DFT results

We ran VASP (HSE06, coarse mesh) on strained GaIn3As4 with ε = +2% and found that its band-to-band radiative recombination coefficient B is 0.576 10⁻¹⁰ cm³/s, its log10 of the direct Auger recombination coefficient for holes is -27.88 cm⁶/s and its valley offset ΔE from Γ to the lower of X and L is 0.689 eV.